scalar-relativistic MP2 predicts that the zirconium–osmium neutral-atom pair in isolation (lowest-energy state found, with respect to the isolated atoms) (remark: not checked against measurements; lacks spin-orbit coupling, which matters here; less sure, as one determinant describes the pair poorly; far from CCSD(T), as second order isn't enough) has an interatomic potential at 1.5 Å of 9.076 eV.
scalar-relativistic r2SCAN gives the oxygen–titanium neutral-atom pair in isolation (lowest-energy state found, with respect to the isolated atoms) (remark: not checked against measurements) an interatomic potential at 0.4 Å of 787.4 eV, an interatomic potential at 0.45 Å of 581.9 eV, an interatomic potential at 0.5 Å of 427.9 eV and an interatomic potential at 0.6 Å of 227.3 eV.
scalar-relativistic LDA predicts that the carbon–hafnium neutral-atom pair in isolation (lowest-energy state found, with respect to the isolated atoms) (remark: not checked against measurements; lacks spin-orbit coupling, which matters here) has an interatomic potential at 1.4 Å of -1.226 eV, an interatomic potential at 1.5 Å of -3.744 eV and an interatomic potential at 1.6 Å of -5.178 eV.
scalar-relativistic Hartree-Fock predicts that an isolated pair of neutral Zr and Pb atoms (lowest electronic state found, relative to the separate atoms) (remark: not checked against measurements) has an interatomic potential at 0.35 Å of 11021.4 eV, an interatomic potential at 0.4 Å of 7595.8 eV, an interatomic potential at 0.45 Å of 5316.5 eV, an interatomic potential at 0.5 Å of 3807.0 eV, an interatomic potential at 0.6 Å of 2103.8 eV and an interatomic potential at 0.7 Å of 1240.3 eV.